crystal & system & functional & remark & result \\
\hline
isolated Mg atom adsorbed at the B-type ledge of Pt(111) (triangular microfacet geometry) & - & transition-state theory on PBEsol & the same calculation in r2SCAN+rVV10 missed its lab check on barriers; only a scale, as the barrier is under 3 kT & terrace hopping rate per path at 250 °C 1.8e+11 s⁻¹; terrace hopping rate per path at 400 °C 3.4e+11 s⁻¹ \\
gaseous Zr(NMe2)3(OSiH3) & name: tris(dimethylamido)(siloxo)zirconium & ωB97M-V without VV10//ωB97X-D3(BJ) & not checked against measurements & orientationally averaged static electronic polarizability 26.7 Å³ \\
the aqueous cleavage of the W-O bond of WO2(OH)-OWO2OH (a cluster model of WO3) by HF & 1 further explicit water, etchant at 1 mol/L, a path on which the metal first binds the new group & ωB97M-V/C-PCM//B3LYP-D4 & this method missed its lab check; the vibrations don't confirm a saddle; includes the metal's uptake of water; the metal may hold too few waters; forms with a further bridge, which can be much lower, were left out & G(TS2) − G(separated reactants) for the W–O bond-breaking step at 25 °C 2.5 kJ mol⁻¹ \\
Pca2₁ HfO₂ with La on 6.25% and V on 6.25% of the cation sites & fully relaxed Hf₂₈La₂V₂O₆₄ supercell, one special quasi-random structure & DFT (PBEsol) & not checked against measurements & lattice parameter a 5.285 Å; b 5.042 Å; lattice constant c 5.082 Å \\